Formula  Space group  Case  Theory  Result
C15 TiCo2  Fd-3m  Ge substituting for Ti, 12.5% Ge  HISS  density of states within about 0.4 eV of the Fermi level 0.311 states/eV per atom; spin polarisation near the Fermi level -18.51 %; net spin moment of the cell 13.62 μB; largest spin moment on one atom 1.884 μB
InB2P2As  P3m1  substitutional selenium impurity at the arsenic site, 1 out of 4  DFT-HSE06  density of states within about 0.4 eV of the Fermi level 0.148 states/eV per atom
CaCo3V4O12  Im-3  neutral vanadium vacancy defect, 40 atoms/cell  DFT-PBEsol  density of states within about 0.4 eV of the Fermi level 0.698 states/eV per atom; spin polarisation near the Fermi level -36.21 %; net spin moment of the cell 13.75 μB; largest spin moment on one atom 1.406 μB
Ca2TaIr4Ga3  C222  substitutional silicon impurity at the gallium site (4-fold site), 1 out of 9  DFT-r2SCAN  density of states within about 0.4 eV of the Fermi level 0.462 states/eV per atom